First-principles data

Crystal; System; Functional; Remark; Result
hydroxylated monoclinic HfO2(-111), with 2.3 terminal OH and 2.3 bridging OH per nm², after replacing 1.5 OH per nm² by F; 1.31 nm² cell; r2SCAN+rVV10; -; "mean net atomic charge (Bader) of added F with 1 Hf neighbours -0.76 e; d_F-Hf (avg.), added F bound to 1 Hf 1.971 Å"
hydroxylated rutile SnO2(110), with 4.7 terminal OH and 4.7 bridging OH per nm², after replacing 2.3 OH per nm² by Cl; 1.29 nm² cell; r2SCAN+rVV10; sensitive to the slab's thickness; "mean net atomic charge (Bader) of added Cl with 1 Sn neighbours -0.61 e; d_Cl-Sn (avg.), added Cl bound to 1 Sn 2.414 Å"
initially clean α-Al2O3(0001) surface after adsorption of 2.9 HCl molecules per nm²; 1.37 nm² cell; r2SCAN+rVV10; -; "mean net atomic charge (Bader) of added Cl with 1 Al neighbours -0.83 e; d_Cl-Al (avg.), added Cl bound to 1 Al 2.100 Å"
α-cristobalite SiO2(101) with 4.9 single silanols per nm², after adsorbing 4.9 HF per nm²; 1.63 nm² cell; r2SCAN+rVV10; -; "mean net atomic charge (Bader) of added F with 1 Si neighbours -0.86 e; d_F-Si (avg.), added F bound to 1 Si 1.576 Å"
initially clean Cu(110) after adsorption of 5.6 I atoms per nm²; 0.72 nm² cell; r2SCAN+rVV10; -; "mean net atomic charge (Bader) of added I with 5 Cu neighbours -0.34 e; d_I-Cu (avg.), added I bound to 5 Cu 2.851 Å"
originally bare (10-10) face of wurtzite-type ZnO after uptake of 8.9 HBr molecules per square nanometer; 1.34 nm² cell; r2SCAN+rVV10; a rebuilt layer, which a real surface needn't reach; "average Bader charge of added Br bonded to 1 Zn, at least one of which lies more than 0.6 Å above it -0.59 e; ⟨d(Br–Zn)⟩ for added Br with 1-fold Zn coordination and at least one bonded Zn more than 0.6 Å above it 2.368 Å"
clean p(2×2)-reconstructed Ge(100) surface with asymmetric (buckled) dimers after uptake of 3.1 Cl atoms/nm²; 1.28 nm² cell; r2SCAN+rVV10; -; "mean net atomic charge (Bader) of added Cl with 1 Ge neighbours -0.54 e; d_Cl-Ge (avg.), added Cl bound to 1 Ge 2.168 Å"
a-Si3N4 with mixed NH2/NH termination (restructured, HCl uptake of 1.7 molecules nm⁻²); 1.16 nm² cell; r2SCAN+rVV10; "a rebuilt layer, which a real surface needn't reach; one patch of a glass that a learned potential made"; "mean net atomic charge (Bader) of added Cl with 1 Si neighbours -0.81 e; d_Cl-Si (avg.), added Cl bound to 1 Si 2.074 Å"
HF-modified AlN(0001) (1.0 HF adsorbed per nm², top Al initially 75% NH2-capped and 25% NH3-capped); 1.00 nm² cell; r2SCAN+rVV10; the polar slab has an unscreened field; "mean net atomic charge (Bader) of added F with 1 Al neighbours -0.91 e; d_F-Al (avg.), added F bound to 1 Al 1.712 Å"
(2×1) Si(100) with H on every dimer atom, one each, plus 0.8 adsorbed HF per nm²; 1.18 nm² cell; r2SCAN+rVV10; a rebuilt layer, which a real surface needn't reach; "mean net atomic charge (Bader) of added H with 1 Si neighbours -0.67 e; d_H-Si (avg.), added H bound to 1 Si 1.493 Å"
pristine MgO(100) after adsorption of 5.7 HBr/nm²; 1.41 nm² cell; r2SCAN+rVV10; a rebuilt layer, which a real surface needn't reach; "mean net atomic charge (Bader) of added Br with 2 Mg neighbours -0.84 e; d_Br-Mg (avg.), added Br bound to 2 Mg 2.587 Å"
initially bare anatase TiO2(101), after replacing 0.9 O per nm² by S; 1.16 nm² cell; r2SCAN+rVV10; -; "mean net atomic charge (Bader) of added S with 2 Ti neighbours -0.86 e; d_S-Ti (avg.), added S bound to 2 Ti 2.311 Å"